tetragonal HNSr (I4mm)
functional: r2SCAN
remark: doubtful
hole effective mass (harmonic mean over directions): 0.881 m0

trigonal MgPb₃S₄ (P3m1)
functional: r2SCAN
hole effective mass (harmonic mean over directions): 0.838 m0

Ca2SiO4 (Fddd)
functional: MS0
remark: doubtful
hole effective mass (harmonic mean over directions): 1.762 m0

cubic ordered BaZr₀.₅Ti₀.₅S₃ (Fm3̄m)
functional: r2SCAN
remark: doubtful: the gap is so narrow that the bands may be inverted
hole effective mass (harmonic mean over directions): 0.586 m0